DFT results

r2SCAN gives F on O's site in amorphous In-Ga-Zn oxide (In:Ga:Zn = 2:1:3) (mean over sites, Fermi level at the conduction band minimum, against ½F2 and ½O2) (remark: a learned potential made the glass; not checked against measurements) a formation energy in charge state +1 of -1.37 eV.
r2SCAN+rVV10//rev-vdW-DF2 predicts that CH₃C(O)CHC(CH₂)O adsorbed on the Ru(0001) surface (remark: the same calculation in rev-vdW-DF2 missed its lab check) has a formation energy relative to CH₄(g), H₂O(g) and H₂(g) of 3.92 eV.
r2SCAN+rVV10//rev-vdW-DF2 gives CH₃CH(CH₂)NC(CH₂)NC(CH₃)CH₃ on Ni/Si-terminated NiSi(111) (remark: the same calculation in rev-vdW-DF2 missed its lab check; the surface itself rearranges) a formation energy relative to CH₄(g), NH₃(g) and H₂(g) of 6.33 eV.
r2SCAN gives F on O's site in amorphous InGaZnO4 of low density (4.75 g/cm³) (at an O site originally bonded to Ga at 1.83 Å, Zn at 2.00 Å, In at 2.06 Å, Fermi level at the conduction band minimum, against ½F2 and ½O2) (remark: a learned potential made the glass; not checked against measurements; one site in one model) a formation energy in charge state +1 of -0.44 eV.
r2SCAN+rVV10//rev-vdW-DF2 predicts that the SiH₃ adsorbate on the Si termination of TiSi₂(111) (C54 structure) with an existing chlorine adlayer of 10.3 atoms nm⁻² (slab area 1.36 × 10⁻¹⁴ cm² per cell) (remark: the same calculation in rev-vdW-DF2 missed its lab check on clean surfaces; the surface itself rearranges; the layer rearranges into a lower form than its reference; the layer has a lower arrangement that the search missed; may include a further rebuilding of the surface) has a formation energy referenced to gas-phase SiH₄ and H₂ of 0.28 eV and a change in adsorbate binding energy from the clean surface (positive = weakened, negative = strengthened) of 0.70 eV.
HISS predicts that hydrogen interstitial close to the amorphous ZrO₂/amorphous SiO₂ interface (depth of 1.3 Å in amorphous SiO₂ from interface 1, 1 O neighbor(s) in charge state +1, 1 Si neighbor(s) in charge state -1, EF = E_VBM of a-ZrO₂, referenced to molecular H₂) (remark: one site in one model; not checked against measurements) has a defect formation energy in charge state +1 of -3.96 eV.
optB88-vdW//rev-vdW-DF2 gives CH₃C(CH)CH₃(ads) on TaSi₂(101̄2) with Si termination (remark: the same calculation in rev-vdW-DF2 missed its lab check) a formation energy referenced to gas-phase CH₄ and H₂ of 2.53 eV.
HSE06 predicts that a single N₂ molecule in an interstitial position in amorphous 2:1 Ga-Zn oxide (site adjoining a void, optimized at q = 0 to molecular N₂, one N with no M–N bond, the other with a 2.50 Å bond to Zn, εF at the CBM, chemical potential from N₂ gas) (remark: a learned potential made the glass; not checked against measurements; without dispersion; one site in one model) has a formation energy in charge state 0 of 1.08 eV.
HISS gives V_N near the interfaces of SiO₂ on polar-terminated GaN (5.9 Å into the GaN from interface 2, the N face, (000-1), of GaN against SiO2, at a site bonded to 4 Ga, Fermi level at the VBM of GaN, against N2 molecules) (remark: one site in one model; not checked against measurements) a defect formation energy in charge state +2 of 0.33 eV, a defect formation energy in charge state +1 of 1.09 eV, a defect formation energy in charge state 0 of 4.62 eV and a defect formation energy in charge state -1 of 8.22 eV.
HSE06 gives substitutional N on the O site in amorphous Ga-Zn-O (Ga:Zn = 1:5) (at an O site with original bond lengths of 1.88 and 1.90 Å (Zn–O) and 1.98 Å (Ga–O), EF at the CBM, relative to ½N₂ and ½O₂) (remark: a learned potential made the glass; not checked against measurements, and a related check on crystals missed; one site in one model; includes a lasting rearrangement of the glass) a formation energy in charge state +1 of 5.12 eV and a formation energy in charge state -1 of 3.90 eV.
optB88-vdW//rev-vdW-DF2 gives CH₃C(O)₂CC(C)O adsorbed on the Mo(110) surface (remark: the same calculation in rev-vdW-DF2 missed its lab check; some starts fell apart, so it may be short-lived) a formation energy relative to CH₄(g), H₂O(g) and H₂(g) of 3.60 eV.
RPBE//rev-vdW-DF2 gives Ti(N(CH3)2)3 adsorbed on Si-terminated TiSi(210) (axes b < c < a) (remark: the same calculation in rev-vdW-DF2 missed its lab check) a ΔEf [Ti(s), CH₄(g), NH₃(g), H₂(g) reference] of 5.34 eV.
RPBE//rev-vdW-DF2 gives N atom adsorbed on Rh(111) at a Cl precoverage of 7.0 nm⁻² (slab area 1.01 × 10⁻¹⁴ cm² per cell) (remark: the same calculation in rev-vdW-DF2 missed its lab check on clean surfaces) a formation energy referenced to gas-phase NH₃ and H₂ of 1.80 eV and a change in adsorbate binding energy from the clean surface (positive = weakened, negative = strengthened) of 1.04 eV.
r2SCAN gives O vacancy near the amorphous SiO₂/amorphous InGaZnO₄ interface (model 2) (site with 1 Ga, 2 In and 1 Zn neighbors in amorphous InGaZnO₄, 2.1 Å away from interface 2, electron chemical potential at the a-InGaZnO₄ VBM, with respect to O₂ molecules) (remark: one site in one model; not checked against measurements) a defect formation energy in charge state 0 of 4.48 eV.
RPBE//rev-vdW-DF2 gives SiHCl2 adsorbed on Co/Si-terminated CoSi(100) precovered with 8.5 Cl per nm² (1.17 nm² cell) (remark: the same calculation in rev-vdW-DF2 missed its lab check on clean surfaces; the surface itself rearranges; the layer rearranges into a higher form than its reference, and a lower one may exist) a formation energy relative to HCl(g), SiH₄(g) and H₂(g) of 0.89 eV and a change in adsorbate binding energy from the clean surface (positive = weakened, negative = strengthened) of 2.90 eV.
r2SCAN gives F interstitial in amorphous In₂O₃ (site where it relaxes to a fluoride ion in charge state -1, F coordinated to two In atoms at 2.15 and 2.17 Å, EF at the CBM, relative to ½F₂) (remark: a learned potential made the glass; not checked against measurements; one site in one model) a formation energy in charge state -1 of -2.63 eV.
r2SCAN predicts that interstitial H near the interface of SiO2 on Si(110) (0.2 Å into the Si from interface 1, bonded to 1 Si at charge +1, bonded to 1 Si at charge -1, Fermi level at the VBM of Si, against H2 molecules) (remark: one site in one model; not checked against measurements) has a defect formation energy in charge state +1 of 0.46 eV and a defect formation energy in charge state 0 of 1.54 eV.
RPBE//rev-vdW-DF2 predicts that CH₂CHCHC bound to the silicon-terminated (101̄1) face of hexagonal-phase MoSi₂ (remark: the same calculation in rev-vdW-DF2 missed its lab check) has a formation energy referenced to gas-phase CH₄ and H₂ of 5.33 eV.
r2SCAN+rVV10//rev-vdW-DF2 gives CH3NC(CH3)(O)O adsorbed on Cu(111) (remark: the same calculation in rev-vdW-DF2 missed its lab check; some starts fell apart, so it may be short-lived) an energy of formation from CH₄(g), NH₃(g), H₂O(g) and H₂(g) of 4.46 eV.
rev-vdW-DF2 gives CHCH2OH adsorbed on Ir(111) (remark: this method missed its lab check) a formation energy relative to CH₄(g), H₂O(g) and H₂(g) of 1.53 eV.
optB88-vdW//rev-vdW-DF2 gives Ti(NH2) adsorbed on N/Ti-terminated TiN(100) (remark: the same calculation in rev-vdW-DF2 missed its lab check) a formation energy relative to Ti(s), NH₃(g) and H₂(g) of 0.27 eV.
optB88-vdW//rev-vdW-DF2 predicts that the NH₂ adsorbate on the Si termination of HfSi(210) (axis convention b < c < a) (remark: the same calculation in rev-vdW-DF2 missed its lab check) has a formation energy referenced to gas-phase NH₃ and H₂ of -0.89 eV.
RPBE//rev-vdW-DF2 predicts that CC(O)CC(CF₂)O/θ-CuAl₂(001) (Al-terminated) (remark: the same calculation in rev-vdW-DF2 missed its lab check; the surface itself rearranges) has an energy of formation from CH₄(g), H₂O(g), HF(g) and H₂(g) of 9.93 eV.
rev-vdW-DF2 gives CCCC adsorbed on Si-terminated MnP-type RhSi(011) (axes b < a < c) (remark: this method missed its lab check) a formation energy referenced to gas-phase CH₄ and H₂ of 8.19 eV.
r2SCAN+rVV10//rev-vdW-DF2 predicts that Ta(CH₃OH)(CH₃O)N(ads) on nitrogen-terminated ε-TaN(101̄1) (remark: the same calculation in rev-vdW-DF2 missed its lab check) has a formation energy relative to Ta(s), CH₄(g), H₂O(g), NH₃(g) and H₂(g) of -1.98 eV.
HISS predicts that an O vacancy near the interface of amorphous HfO2 on amorphous In2O3 (1.3 Å into the amorphous In2O3 from interface 1, at a site bonded to 1 Hf + 3 In, Fermi level at the VBM of amorphous In2O3, against O2 molecules) (remark: one site in one model; a nearby site is lower; a lower state of another sort isn't counted; a lower structure may be missing; not checked against measurements) has a defect formation energy in charge state +2 of -3.52 eV.
HISS predicts that H interstitial near the Si(001) interface with Si₃N₄ (1.6 Å into the Si from interface 2, bonded to 2 Si at charge +1, bonded to 1 Si at charge -1, Fermi level at the VBM of Si, against H2 molecules) (remark: one site in one model; not checked against measurements) has a defect formation energy in charge state +1 of -0.32 eV, a defect formation energy in charge state 0 of 1.18 eV and a defect formation energy in charge state -1 of 2.56 eV.
DD-PBE0 predicts that O_i in a-In-Ga-Zn-O (In:Ga:Zn = 5:1:3) (at a site where it rests at charge 0 as a peroxide ion, with O bonded to Ga at 1.87 Å, In at 2.20 Å, and O bonded to Zn at 1.98 Å, Zn at 2.07 Å, Fermi level at the conduction band minimum, against ½O2) (remark: a learned potential made the glass; not checked against measurements, and a related check on crystals missed; a single hole may be bound too weakly; one site in one model) has a formation energy in charge state -1 of 0.56 eV.
RPBE//rev-vdW-DF2 gives SiN(CH₃)₂(ads) on NiSi₂(111) with Si termination (remark: the same calculation in rev-vdW-DF2 missed its lab check) an energy of formation from CH₄(g), NH₃(g), SiH₄(g) and H₂(g) of 2.19 eV.
optB88-vdW//rev-vdW-DF2 gives Rh(CO)2 adsorbed on Al/Rh-terminated RhAl(110) (remark: the same calculation in rev-vdW-DF2 missed its lab check) a ΔEf [Rh(s), CH₄(g), H₂O(g), H₂(g) reference] of 2.07 eV.
r2SCAN gives oxygen vacancy (V_O) in the vicinity of the Al₂O₃/Al₀.₂₅Ga₀.₇₅N(0001) interface (a-Al₂O₃/Al₀.₂₅Ga₀.₇₅N(0001̄) N-face, interface 2, 3.9 Å into the a-Al₂O₃, site bonded to 4 Al, EF = E_VBM(Al₀.₂₅Ga₀.₇₅N), O₂ molecule reference) (remark: one site in one model; a lower structure may be missing; not checked against measurements) a defect formation energy in charge state +2 of 0.37 eV.
r2SCAN+rVV10//rev-vdW-DF2 predicts that BN on Al/Sc-terminated Al₃Sc(111) (remark: the same calculation in rev-vdW-DF2 missed its lab check) has a formation energy relative to BH₃(g), NH₃(g) and H₂(g) of -1.22 eV.